ReNbS<sub>2</sub>Se<sub>2</sub> (No. 187), -1.5% equibiaxial strain in (0001) by optB88-vdW => cell volume per atom 20.1 Å3/atom
cubic perovskite PbMoO3 (Pm-3m), on the lattice of BaMoO3 by PET-MAD-S 1.6 (machine-learned potential) => longitudinal wave speed c<sub>L</sub> in a polycrystal 5.119 km s⁻¹, transverse sound velocity v<sub>t</sub> of the polycrystalline aggregate 2.372 km s⁻¹, elastic-constant Debye temperature T<sub>D</sub> 336.6 K
AlGaSb<sub>2</sub> (No. 8) by HSE06@PBE => calculated electronic band gap 0.96 eV
Sn<sub>2</sub>Cu<sub>3</sub>Ag<sub>3</sub> (No. 38), -1% equibiaxial strain in (010) by GGA-PBE => distance from Cu to its farthest first-shell neighbor 3.339 angstrom, perpendicular strain ε<sub>⊥</sub> along the (010) normal 1.525 %